CoCu [P-6m2], (11-20) surface, 3.7 Å film; PBEsol; specific surface energy 2.3 J m-2